Calculated properties

When the (110) surface of Ti3NbRu4 (P4/mmm) (10.8 Å film) is calculated with GAM, the D(E) averaged from about 0.2 eV below to about 0.2 eV above E_F is 0.709 states/eV per atom.
When the (110) surface of Nb2CN (Cmc21) (12.4 Å film) is calculated with MS-B86bl, the D(E) averaged from about 0.2 eV below to about 0.2 eV above E_F is 0.473 states/eV per atom.
We ran PBEsol on the tetragonal MoGeSi (1 1 0) surface (P4/mmm, #123) (slab thickness = 4.6 Å) and found that its D(E) averaged from about 0.2 eV below to about 0.2 eV above E_F is 0.800 states/eV per atom.
We ran vdW-DF3-opt1 on a slab model of the (11-20) surface of SrRh2Zn (film thickness ~11 Å, plane indexed on the ordered lattice, Ir replacing the outermost Rh atoms) and found that its D(E) averaged from about 0.2 eV below to about 0.2 eV above E_F is 0.885 states/eV per atom.
We ran PBEsol on the (110) surface of ZrTiCoPd (P4mm) (8.3 Å film) and found that its D(E) averaged from about 0.2 eV below to about 0.2 eV above E_F is 0.893 states/eV per atom.
When a slab model of the (10-11) surface of MgAg3Ga3 (~13 Å thick, indexed on the ordered crystal's axes) is calculated with HSE06 (remark: doubtful), the D(E) averaged from about 0.2 eV below to about 0.2 eV above E_F is 0.225 states/eV per atom.
When a (100) film of Ti3Ru4Al (about 9 Å thick ({110} on the underlying cubic axes)) is calculated with r2SCAN, the D(E) averaged from about 0.2 eV below to about 0.2 eV above E_F is 0.607 states/eV per atom.
When the tetragonal scandium nickel borocarbide (1 0 0) surface (I4/mmm, #139) (slab thickness = 8.4 Å) is calculated with PBEsol, the D(E) averaged from about 0.2 eV below to about 0.2 eV above E_F is 0.570 states/eV per atom.
When the tetragonal Mg2IrSi2 (1 0 0) surface (P4/mbm, #127) (slab thickness = 6.2 Å) is calculated with PBEsol, the D(E) averaged from about 0.2 eV below to about 0.2 eV above E_F is 0.466 states/eV per atom.
When a slab model of the (001) surface of Ir2NiGe4 (film thickness ~11 Å, plane indexed on the ordered lattice, Co replacing the outermost Ir atoms) is calculated with PBEsol, the D(E) averaged from about 0.2 eV below to about 0.2 eV above E_F is 0.573 states/eV per atom.
When Nb5Mo3 (P4/mmm) is calculated with r2SCAN, the D(E) averaged from about 0.2 eV below to about 0.2 eV above E_F is 0.816 states/eV per atom.
When orthorhombic TaIr2 (Cmmm, #65) is calculated with PBEsol, the D(E) averaged from about 0.2 eV below to about 0.2 eV above E_F is 0.477 states/eV per atom, the G_VRH is 161.1 GPa, the aggregate Young's modulus Y (VRH) is 416.3 GPa, the Poisson's ratio (Hill) is 0.292, the speed of sound (longitudinal, polycrystalline) is 5.134 km s⁻¹ and the speed of sound (shear waves, polycrystal) is 2.784 km s⁻¹.